Calculated properties

| crystal | symmetry | case | functional | result |
|---|---|---|---|---|
| Fe2RuRh | Fm-3m | - | r2SCAN | formation energy -0.1 eV per atom |
| MgBeTe2 | Pna21 | start: r²SCAN | GW (G₀W₀@r²SCAN) | calculated band gap 4.0 eV |
| Al38VN39 | P31m | species: N2 | r2SCAN | mean energy to give off all its N2 6.43 eV per molecule; mass that it can give off as N2 33.7 % |
| Ca2NiCoN2 | P42/mnm | - | r2SCAN | energy of the cheapest swap of two unlike atoms -0.09 eV |
| Tl2TiO5 | Pnma | - | r²SCAN+rVV10 | formation energy -1.7 eV per atom |
| Pd2Al5 | I4/mmm | - | PBEsol | volume 15 Å³ per atom |
| TlBa2BiO6 | P21/c | - | r2SCAN | bulk modulus 114 GPa |
| Ca8Au3Si12 | Amm2 | - | r2SCAN | formation energy -0.6 eV per atom |